SiN:H (amorphous, H content 20 at.%, model Si44N62H26), reaction Si-H + HF → Si-F + H2 of one molecule with one Si-H bond, at one 1.47 Å bond picked as typical, with the attacked Si bonded to H at 1.47, N at 1.72, N at 1.75 and N at 1.85 Å, and the leaving H to 1 Si, with the molecule beside it, before it reacts by r²SCAN+rVV10 (remark: the glass is a bond-switching model; other bonds change too) => Bader charge of the attacked Si 2.95 e, Bader charge of the leaving H -0.63 e, Bader charge of the molecule's F -0.81 e, Bader charge of the transferred H 0.69 e